Simulation summary

We ran DFT (r2SCAN) on Mo2W3V3 (Immm, #71) and found that its R at λ = 450 nm is 57 %, its R at λ = 550 nm is 57 %, its R at λ = 633 nm is 60 % and its R at λ = 650 nm is 60 %. When NiSr2P (R3m, #160) is calculated with r2SCAN+rVV10, the R at λ = 450 nm is 43 %, the R at λ = 550 nm is 36 %, the R at λ = 633 nm is 44 % and the R at λ = 650 nm is 44 %. We ran DFT (r2SCAN) on Heusler MnPd2Sb (Fm-3m, #225) and found that its R at λ = 450 nm is 45 %, its R at λ = 550 nm is 48 %, its R at λ = 633 nm is 44 % and its R at λ = 650 nm is 45 %. When CuRhHf (Cmcm, #63) is calculated with DFT (r2SCAN), the R at λ = 450 nm is 48 %, the R at λ = 550 nm is 51 %, the R at λ = 633 nm is 55 % and the R at λ = 650 nm is 56 %. We ran DFT (r2SCAN) on Al13Mg7 (P-3m1, #164) and found that its R at λ = 450 nm is 85 %, its R at λ = 550 nm is 85 %, its R at λ = 633 nm is 85 % and its R at λ = 650 nm is 85 %. We ran DFT (r2SCAN) on InRuY4 (F-43m, #216) and found that its R at λ = 450 nm is 55 %, its R at λ = 550 nm is 54 %, its R at λ = 633 nm is 49 % and its R at λ = 650 nm is 49 %. When Zn4ZrMg (P6/mmm, #191) is calculated with DFT (r2SCAN), the R at λ = 450 nm is 46 %, the R at λ = 550 nm is 52 %, the R at λ = 633 nm is 48 % and the R at λ = 650 nm is 47 %. When La2Rh4In3 (Cmce) is calculated with DFT (r2SCAN), the R at λ = 450 nm is 48 %, the R at λ = 550 nm is 52 %, the R at λ = 633 nm is 54 % and the R at λ = 650 nm is 54 %. When Ir7Ti4Si6 (Im-3m, #229) is calculated with DFT (r2SCAN), the R at λ = 450 nm is 51 %, the R at λ = 550 nm is 51 %, the R at λ = 633 nm is 55 % and the R at λ = 650 nm is 54 %. When YbCaAsBr (R3m, #160) is calculated with r2SCAN+rVV10, the R at λ = 450 nm is 26 %, the R at λ = 550 nm is 23 %, the R at λ = 633 nm is 19 % and the R at λ = 650 nm is 19 %. When TaNi9Sn2 (P4/mmm) is calculated with DFT (r2SCAN), the R at λ = 450 nm is 53 %, the R at λ = 550 nm is 59 %, the R at λ = 633 nm is 62 % and the R at λ = 650 nm is 62 %. We ran DFT (r2SCAN) on Ni5B3 (I4/mcm, #140) and found that its R at λ = 450 nm is 55 %, its R at λ = 550 nm is 57 %, its R at λ = 633 nm is 66 % and its R at λ = 650 nm is 66 %. When In3PtCa2 (P63/mmc, #194) is calculated with DFT (r2SCAN), the R at λ = 450 nm is 54 %, the R at λ = 550 nm is 56 %, the R at λ = 633 nm is 56 % and the R at λ = 650 nm is 57 %. When LaNiIrGe2 (P4/nmm) is calculated with DFT (r2SCAN), the R at λ = 450 nm is 47 %, the R at λ = 550 nm is 48 %, the R at λ = 633 nm is 49 % and the R at λ = 650 nm is 48 %. When Zn2Ru3La5 (I213, #199) is calculated with DFT (r2SCAN), the R at λ = 450 nm is 58 %, the R at λ = 550 nm is 58 %, the R at λ = 633 nm is 56 % and the R at λ = 650 nm is 57 %. We ran DFT (r2SCAN) on Cu2Mg3Y2 (C2/m, #12) and found that its R at λ = 450 nm is 60 %, its R at λ = 550 nm is 59 %, its R at λ = 633 nm is 63 % and its R at λ = 650 nm is 64 %. When Pd5CaB2 (Immm, #71) is calculated with DFT (r2SCAN), the R at λ = 450 nm is 54 %, the R at λ = 550 nm is 59 %, the R at λ = 633 nm is 62 % and the R at λ = 650 nm is 62 %. We ran DFT (r2SCAN) on Nb2Au3 (I4/mmm) and found that its R at λ = 450 nm is 53 %, its R at λ = 550 nm is 57 %, its R at λ = 633 nm is 57 % and its R at λ = 650 nm is 60 %. We ran DFT (r2SCAN) on Ca8Mg2Pt (C2/m) and found that its R at λ = 450 nm is 50 %, its R at λ = 550 nm is 66 %, its R at λ = 633 nm is 70 % and its R at λ = 650 nm is 71 %. When Rh2FeSc (Fm-3m, #225) is calculated with DFT (r2SCAN), the R at λ = 450 nm is 53 %, the R at λ = 550 nm is 53 %, the R at λ = 633 nm is 56 % and the R at λ = 650 nm is 57 %. When In2Ag2Ca (C2/m, #12) is calculated with DFT (r2SCAN), the R at λ = 450 nm is 58 %, the R at λ = 550 nm is 62 %, the R at λ = 633 nm is 63 % and the R at λ = 650 nm is 63 %. We ran DFT (r2SCAN) on InCa5 (P4/mmm, #123) and found that its R at λ = 450 nm is 46 %, its R at λ = 550 nm is 69 %, its R at λ = 633 nm is 75 % and its R at λ = 650 nm is 76 %. We ran DFT (r2SCAN) on Mg2Sn5 (Pmmn) and found that its R at λ = 450 nm is 78 %, its R at λ = 550 nm is 78 %, its R at λ = 633 nm is 79 % and its R at λ = 650 nm is 80 %. When Ga3Pt4ZrCa2 (P-4m2, #115) is calculated with DFT (r2SCAN), the R at λ = 450 nm is 51 %, the R at λ = 550 nm is 54 %, the R at λ = 633 nm is 56 % and the R at λ = 650 nm is 57 %. When L21-AlTiNi2 is calculated with DFT (r2SCAN), the R at λ = 450 nm is 44 %, the R at λ = 550 nm is 51 %, the R at λ = 633 nm is 43 % and the R at λ = 650 nm is 43 %. We ran DFT (r2SCAN) on Al2Cu3PdHf2 (P3m1, #156) and found that its R at λ = 450 nm is 47 %, its R at λ = 550 nm is 47 %, its R at λ = 633 nm is 48 % and its R at λ = 650 nm is 48 %. When RuBaGe2 (P21/m, #11) is calculated with DFT (r2SCAN), the R at λ = 450 nm is 45 %, the R at λ = 550 nm is 48 %, the R at λ = 633 nm is 49 % and the R at λ = 650 nm is 48 %. We ran DFT (r2SCAN) on GaRuHf (P-62m, #189) and found that its R at λ = 450 nm is 52 %, its R at λ = 550 nm is 49 %, its R at λ = 633 nm is 53 % and its R at λ = 650 nm is 53 %. When Ag3Zn4Al2 (C2/m) is calculated with DFT (r2SCAN), the R at λ = 450 nm is 73 %, the R at λ = 550 nm is 78 %, the R at λ = 633 nm is 79 % and the R at λ = 650 nm is 79 %. When TiZr3N4 (R-3m, #166) is calculated with DFT (r2SCAN), the R at λ = 450 nm is 65 %, the R at λ = 550 nm is 86 %, the R at λ = 633 nm is 92 % and the R at λ = 650 nm is 92 %. When Zn6AgPt (P-6m2, #187) is calculated with DFT (r2SCAN), the R at λ = 450 nm is 58 %, the R at λ = 550 nm is 45 %, the R at λ = 633 nm is 77 % and the R at λ = 650 nm is 81 %. We ran DFT (r2SCAN) on Al2Cu4MgLa (R-3m, #166) and found that its R at λ = 450 nm is 47 %, its R at λ = 550 nm is 52 %, its R at λ = 633 nm is 54 % and its R at λ = 650 nm is 56 %.